compound & space group & method & electron effective mass for density of states calculations [m_e] & effective density of states at the conduction band edge at 300 K [cm^-3] & energy difference between the first and second conduction bands [eV] & hole eff. mass [m_e] & m_h* (DOS) [m_e] & N_V (300 K) [cm^-3] \\
\hline
C22H18O8Zn & C2 & r2SCAN+rVV10 & 7.8 & 5.4e+20 & 0.01 & 4.2 & 11 & 9e+20 \\